First-principles data

HNiTe₂ (Pmn2₁, orthorhombic); r2SCAN+rVV10; reflectance at 589 nm: 47.28 %; refractive index at 589 nm: 2.416; refractive index at 193 nm: 1.872; extinction coefficient at 193 nm: 1.511
D1a WNi₄, lattice fixed to that of MnNi₄; HSE12; density of states within about 0.2 eV of the Fermi level: 0.438 states/eV per atom